DFT results

Within GGA-PBEsol, gamma-TiCu (16 GPa) is found to have a relative volume change of -8.678 %.

A sheet of HfSiTe was studied in r²SCAN, where its unit cell dimension a equals 3.648 Å, its average distance from each atom to its closest neighbor equals 2.763 Å, its geometric thickness (center to center of the outermost atoms) equals 6.970 Å, its shortest Hf–neighbor distance in the first coordination shell equals 2.776 Å and its distance from hafnium to the furthest atom in its first coordination sphere equals 2.931 Å.

Within GGA-PBE, willemite-II silicon nitride (space group I-43d, no. 220) (remark: doubtful: it includes the strain energy of another functional's geometry) is found to have a ΔH_f of -1.00 eV atom⁻¹. As measured, Si3N4 (β, P63) has a formation enthalpy of -852 kJ/mol, or -1.261 eV/atom.

Within vdW-DF-C09, Zn2Al2S5 (space group P-3m1) is found to have a cell volume per atom of 17.1 Å³/atom.

HfZr2CN2 (space group P3m1, no. 156) (-3% biaxial strain parallel to (11-20), zero out-of-plane strain) was studied in GGA-PBE, where its mean density of states in a window of roughly ±0.2 eV centred on E_F equals 0.276 states/eV per atom, its E_strain equals 44.93 meV per atom and its mean in-plane stress σ_∥ (positive = tensile) equals -20.73 GPa.

ZnAuCu (space group Imma, no. 74) was studied in LDA, where its mean density of states in a window of roughly ±0.2 eV centred on E_F equals 0.327 states/eV per atom.

Within PET-OMat-S (machine-learned potential), Ta2NbCN2 (space group Cm, no. 8) (ordered Cm structure with 67% unlike-atom pairs) is found to have a ΔH_f of -0.85 eV atom⁻¹.

RuNi2Cu2 (space group C2/m, no. 12) ((100) biaxial strain, ε = +1.5%) was studied in GGA-PBEsol, where its cell volume per atom equals 11.6 Å³/atom.

GaAlO3 (space group R3m, no. 160) was studied in r²SCAN, where its ΔH_f equals -2.70 eV atom⁻¹.

CdHg4ZnS6 (space group Cm, no. 8) was studied in GGA-PBEsol, where its bulk modulus B equals 63 GPa.

In2AlP2As (space group P3m1, no. 156) was studied in GFN1-xTB (tight binding) (remark: without LO-TO splitting), where its highest optical phonon frequency at Γ equals 362 cm⁻¹.

HfCrN2 (space group P-6m2) was studied in GGA-PBEsol, where its D_calc equals 10.91 g/cm³, its average distance from each atom to its closest neighbor equals 2.106 Å, its unit cell dimension a equals 2.867 Å, its unit-cell parameter c equals 5.527 Å and its average Cr-site bond length (6 nearest neighbors) equals 2.051 Å.

Within GFN1-xTB (tight binding), In4GaP2As3 (space group R3m, no. 160) ((11-20) biaxial strain, ε = -0.5%) is found to have a cell volume per atom of 26.2 Å³/atom.

A nanosheet of MoO2 (molybdenum dioxide) was studied in GGA-PBEsol, where its mean 2D Young's modulus equals 216.8 N/m.

Sn3Hf3N8 (space group Imm2, no. 44) was studied in HSE06@PBE, where its calculated minimum vertical band gap equals 2.248 eV.

ordered Sn0.5Si0.5C (space group Pmm2, no. 25) was studied in PET-MAD-S 1.6 (machine-learned potential) (remark: doubtful: it includes the strain energy of another functional's geometry), where its ΔH_f equals 0.75 eV atom⁻¹.